Calculated properties

Sc5Co2Bi in P4/mmm by DFT (r2SCAN) => mass per unit volume 5.73 g cm⁻³, energy above the lowest-energy combination of other phases 5 meV atom⁻¹, atomisation energy per atom 4.38 eV atom⁻¹, DOS at EF 0.41 per eV per atom
Cd2In3Sn3O12 in R3 by DFT (PBEsol) => mass per unit volume 7.16 g cm⁻³, energy above the lowest-energy combination of other phases 36 meV atom⁻¹, DOS at EF 0.05 per eV per atom
TeO3 in P42/mnm by r2SCAN+rVV10 => mass per unit volume 6.23 g cm⁻³, energy above the lowest-energy combination of other phases 44 meV atom⁻¹, atomisation energy per atom 3.73 eV atom⁻¹; vs measured: TeO3 (α): density 5.08 g/cm³
V5B6 in Amm2 by DFT (r2SCAN) => mass per unit volume 5.60 g cm⁻³, energy above the lowest-energy combination of other phases 3 meV atom⁻¹, atomisation energy per atom 6.39 eV atom⁻¹, DOS at EF 0.33 per eV per atom
YIr2Si2 in I4/mmm by DFT (r2SCAN) => mass per unit volume 10.73 g cm⁻³, energy above the lowest-energy combination of other phases -95 meV atom⁻¹, atomisation energy per atom 6.72 eV atom⁻¹, DOS at EF 0.35 per eV per atom
Ti4Ta9V5Ge6C12 in Cm by DFT (r2SCAN) => mass per unit volume 9.95 g cm⁻³, energy above the lowest-energy combination of other phases 7 meV atom⁻¹, atomisation energy per atom 7.03 eV atom⁻¹, DOS at EF 0.38 per eV per atom
Zr6BeGe2 in P-62m by DFT (r2SCAN) => mass per unit volume 6.57 g cm⁻³, energy above the lowest-energy combination of other phases 31 meV atom⁻¹, atomisation energy per atom 5.62 eV atom⁻¹, DOS at EF 1.14 per eV per atom
Fe5Co4Al in P4/mmm by DFT (r2SCAN) => mass per unit volume 7.71 g cm⁻³, energy above the lowest-energy combination of other phases 63 meV atom⁻¹, atomisation energy per atom 4.78 eV atom⁻¹, DOS at EF 0.41 per eV per atom
BeZn2P2 in P4_2/nmc by DFT (r2SCAN) => mass per unit volume 4.01 g cm⁻³, energy above the lowest-energy combination of other phases 40 meV atom⁻¹, atomisation energy per atom 2.96 eV atom⁻¹
Sc2TiV5Mo4B8C4 in Cmmm by DFT (r2SCAN) => mass per unit volume 6.18 g cm⁻³, atomisation energy per atom 6.47 eV atom⁻¹, DOS at EF 0.456 per eV per atom
InGaAl2N4 in Pmn2_1 by r2SCAN+rVV10 => mass per unit volume 5.22 g cm⁻³, energy above the lowest-energy combination of other phases 23 meV atom⁻¹, atomisation energy per atom 5.08 eV atom⁻¹
TiWB3 in Cmcm by DFT (r2SCAN) => mass per unit volume 9.51 g cm⁻³, energy above the lowest-energy combination of other phases 2 meV atom⁻¹, atomisation energy per atom 7.06 eV atom⁻¹, DOS at EF 0.25 per eV per atom
Ca4SnSb3 in P3m1 by DFT (r2SCAN) => mass per unit volume 4.10 g cm⁻³, energy above the lowest-energy combination of other phases 94 meV atom⁻¹, atomisation energy per atom 3.37 eV atom⁻¹, DOS at EF 0.34 per eV per atom
MoAl3 in Immm, no spin by DFT (r2SCAN) => mass per unit volume 4.93 g cm⁻³, atomisation energy per atom 4.39 eV atom⁻¹, DOS at EF 0.822 per eV per atom
LuTc2SiC in Immm by DFT (r2SCAN) => mass per unit volume 9.20 g cm⁻³, energy above the lowest-energy combination of other phases 122 meV atom⁻¹, atomisation energy per atom 6.27 eV atom⁻¹, DOS at EF 0.61 per eV per atom
HP3-SiS2 by DFT (r2SCAN) => mass per unit volume 2.29 g cm⁻³, energy above the lowest-energy combination of other phases 22 meV atom⁻¹, atomisation energy per atom 4.26 eV atom⁻¹; vs measured: SiS2 (Ibam): cohesive energy 4.21 eV per atom (heats of formation); SiS2 (orthorhombic, Ibam): density 2.02 g/cm³
ScTi3V4W4B8C4 in Amm2 by DFT (r2SCAN) => mass per unit volume 8.61 g cm⁻³, energy above the lowest-energy combination of other phases 39 meV atom⁻¹, atomisation energy per atom 6.93 eV atom⁻¹, DOS at EF 0.47 per eV per atom
WMoB in Fmmm by DFT (r2SCAN) => mass per unit volume 13.18 g cm⁻³, energy above the lowest-energy combination of other phases 49 meV atom⁻¹, atomisation energy per atom 6.90 eV atom⁻¹, DOS at EF 0.61 per eV per atom
Ta6C5 in C2/m by DFT (r2SCAN) => mass per unit volume 14.45 g cm⁻³, energy above the lowest-energy combination of other phases -11 meV atom⁻¹, atomisation energy per atom 8.52 eV atom⁻¹, DOS at EF 0.30 per eV per atom
TaNiB in Pnma by DFT (r2SCAN) => mass per unit volume 12.79 g cm⁻³, energy above the lowest-energy combination of other phases -29 meV atom⁻¹, atomisation energy per atom 6.94 eV atom⁻¹, DOS at EF 0.08 per eV per atom
Hf2RuZn in Fm-3m by DFT (r2SCAN) => mass per unit volume 12.46 g cm⁻³, energy above the lowest-energy combination of other phases 125 meV atom⁻¹, atomisation energy per atom 5.55 eV atom⁻¹, DOS at EF 0.47 per eV per atom
NbS in P-6m2 by DFT (r2SCAN) => mass per unit volume 6.64 g cm⁻³, energy above the lowest-energy combination of other phases 83 meV atom⁻¹, atomisation energy per atom 5.76 eV atom⁻¹, DOS at EF 0.63 per eV per atom
pure-silica chabazite (SiO2) by DFT (r2SCAN) => mass per unit volume 1.51 g cm⁻³, energy above the lowest-energy combination of other phases 21 meV atom⁻¹, atomisation energy per atom 6.45 eV atom⁻¹; vs measured: SiO2 (phase not stated): density 2.65 g/cm³ (crystalline); SiO2 (quartz, P3121): cohesive energy 1851 kJ/mol, or 6.395 eV per atom (0 K)
Nb2N in P-3m1, no spin by DFT (r2SCAN) => mass per unit volume 8.08 g cm⁻³, atomisation energy per atom 6.80 eV atom⁻¹, DOS at EF 0.398 per eV per atom; vs measured: Nb2N (phase not stated): density 8.08 g/cm³
ZrTa3Re4 in P4/mmm by DFT (r2SCAN) => mass per unit volume 17.27 g cm⁻³, energy above the lowest-energy combination of other phases 26 meV atom⁻¹, atomisation energy per atom 7.91 eV atom⁻¹, DOS at EF 0.56 per eV per atom
Ni8Ga4N in P4/mmm by DFT (r2SCAN) => mass per unit volume 8.74 g cm⁻³, energy above the lowest-energy combination of other phases 100 meV atom⁻¹, atomisation energy per atom 4.35 eV atom⁻¹, DOS at EF 0.60 per eV per atom
Ni9AlGe2 in P4/mmm by DFT (r2SCAN) => mass per unit volume 8.81 g cm⁻³, energy above the lowest-energy combination of other phases 0 meV atom⁻¹, atomisation energy per atom 4.74 eV atom⁻¹, DOS at EF 0.58 per eV per atom
PbGe2O6 in P-31m by DFT (r2SCAN) => mass per unit volume 7.67 g cm⁻³, energy above the lowest-energy combination of other phases 5 meV atom⁻¹, atomisation energy per atom 4.61 eV atom⁻¹
NaMgZnAlS4 in I-4 by DFT (r2SCAN) => mass per unit volume 2.53 g cm⁻³, atomisation energy per atom 3.77 eV atom⁻¹
TaVCr in P4_122 by DFT (PBEsol) => mass per unit volume 11.21 g cm⁻³, energy above the lowest-energy combination of other phases -17 meV atom⁻¹, DOS at EF 0.48 per eV per atom
Ta2Si in I4/mcm by DFT (r2SCAN) => mass per unit volume 13.49 g cm⁻³, energy above the lowest-energy combination of other phases -4 meV atom⁻¹, atomisation energy per atom 7.47 eV atom⁻¹, DOS at EF 0.47 per eV per atom; vs measured: density 13.5 g/cm³ (C16, calculated from lattice constants)
CdIn5Sn2O12 in R3 by DFT (r2SCAN) => mass per unit volume 7.18 g cm⁻³, energy above the lowest-energy combination of other phases 53 meV atom⁻¹, atomisation energy per atom 4.41 eV atom⁻¹, DOS at EF 0.05 per eV per atom